Simulation summary

## gaseous GaHI2, name: hydridodiiodogallium
binary-encounter-Bethe (BEB) theory on Hartree-Fock orbitals with an ωB97M-V threshold results
remark: not checked against measurements
total electron impact ionisation cross-section at 10 eV: 0.0940 Å²
total electron impact ionisation cross-section at 12 eV: 1.31 Å²
total electron impact ionisation cross-section at 15 eV: 3.97 Å²
total electron impact ionisation cross-section at 20 eV: 7.49 Å²
total electron impact ionisation cross-section at 30 eV: 11.3 Å²
total electron impact ionisation cross-section at 50 eV: 13.4 Å²

## gaseous Ca(OH)2, name: dihydroxocalcium
binary-encounter-Bethe (BEB) theory on Hartree-Fock orbitals with an ωB97M-V threshold results
remark: not checked against measurements
total electron impact ionisation cross-section at 10 eV: 0.0370 Å²
total electron impact ionisation cross-section at 12 eV: 0.510 Å²
total electron impact ionisation cross-section at 15 eV: 1.50 Å²
total electron impact ionisation cross-section at 20 eV: 3.08 Å²
total electron impact ionisation cross-section at 30 eV: 5.13 Å²
total electron impact ionisation cross-section at 50 eV: 6.84 Å²

## gaseous LaMeCl2, name: dichloro(methyl)lanthanum
binary-encounter-Bethe (BEB) theory on Hartree-Fock orbitals with an ωB97M-V threshold results
remark: not checked against measurements; Hartree-Fock's electronic state may differ from DFT's
total electron impact ionisation cross-section at 10 eV: 0.184 Å²
total electron impact ionisation cross-section at 12 eV: 0.601 Å²
total electron impact ionisation cross-section at 15 eV: 2.88 Å²
total electron impact ionisation cross-section at 20 eV: 6.59 Å²
total electron impact ionisation cross-section at 30 eV: 10.9 Å²
total electron impact ionisation cross-section at 50 eV: 14.4 Å²

## gaseous SiBr(NMe2)3, name: bromotris(dimethylamino)silane
binary-encounter-Bethe (BEB) theory on Hartree-Fock orbitals with an ωB97M-V threshold results
remark: not checked against measurements
total electron impact ionisation cross-section at 10 eV: 0.631 Å²
total electron impact ionisation cross-section at 12 eV: 1.87 Å²
total electron impact ionisation cross-section at 15 eV: 4.45 Å²
total electron impact ionisation cross-section at 20 eV: 10.7 Å²
total electron impact ionisation cross-section at 30 eV: 20.2 Å²
total electron impact ionisation cross-section at 50 eV: 28.1 Å²

## gaseous IrCl2(OH), name: dichloro(hydroxo)iridium
binary-encounter-Bethe (BEB) theory on Hartree-Fock orbitals with an ωB97M-V threshold results
remark: not checked against measurements; Hartree-Fock's electronic state may differ from DFT's; a ground state's spin is unsure
total electron impact ionisation cross-section at 10 eV: 0.0813 Å²
total electron impact ionisation cross-section at 12 eV: 0.413 Å²
total electron impact ionisation cross-section at 15 eV: 1.54 Å²
total electron impact ionisation cross-section at 20 eV: 4.35 Å²
total electron impact ionisation cross-section at 30 eV: 8.38 Å²
total electron impact ionisation cross-section at 50 eV: 11.8 Å²

## gaseous RuBr2(CO)3, name: dibromotricarbonylruthenium
binary-encounter-Bethe (BEB) theory on Hartree-Fock orbitals with an ωB97M-V threshold results
remark: not checked against measurements; Hartree-Fock's electronic state may differ from DFT's
total electron impact ionisation cross-section at 10 eV: 0.148 Å²
total electron impact ionisation cross-section at 12 eV: 1.28 Å²
total electron impact ionisation cross-section at 15 eV: 3.71 Å²
total electron impact ionisation cross-section at 20 eV: 7.35 Å²
total electron impact ionisation cross-section at 30 eV: 13.2 Å²
total electron impact ionisation cross-section at 50 eV: 18.2 Å²

## gaseous NiI, name: nickel monoiodide
binary-encounter-Bethe (BEB) theory on Hartree-Fock orbitals with an ωB97M-V threshold results
remark: not checked against measurements; its ionization threshold is unsure; Hartree-Fock's electronic state may differ from DFT's
total electron impact ionisation cross-section at 10 eV: 0.238 Å²
total electron impact ionisation cross-section at 12 eV: 1.36 Å²
total electron impact ionisation cross-section at 15 eV: 3.10 Å²
total electron impact ionisation cross-section at 20 eV: 5.16 Å²
total electron impact ionisation cross-section at 30 eV: 7.39 Å²
total electron impact ionisation cross-section at 50 eV: 8.60 Å²

## gaseous Al(allyl)Me2, name: (allyl)dimethylaluminium
binary-encounter-Bethe (BEB) theory on Hartree-Fock orbitals with an ωB97M-V threshold results
remark: not checked against measurements
total electron impact ionisation cross-section at 10 eV: 0.295 Å²
total electron impact ionisation cross-section at 12 eV: 0.961 Å²
total electron impact ionisation cross-section at 15 eV: 2.48 Å²
total electron impact ionisation cross-section at 20 eV: 6.29 Å²
total electron impact ionisation cross-section at 30 eV: 11.6 Å²
total electron impact ionisation cross-section at 50 eV: 15.7 Å²